First-principles data

Calculations on orthorhombic F11 Hf2 La1 [Ibam] with DFT (r2SCAN) yield a fluorine 2p occupation number per atom of 5.5 and an occupied F 2p band centre relative to the VBM of -1.48 eV.
Calculations on monoclinic Cd1 Hg2 K2 Se4 [C2/m] with r2SCAN+rVV10 yield a distance between the nearest mercury and selenium atoms of 2.61 Å, a distance between the nearest cadmium and selenium atoms of 2.79 Å and a distance between the nearest potassium and selenium atoms of 3.35 Å.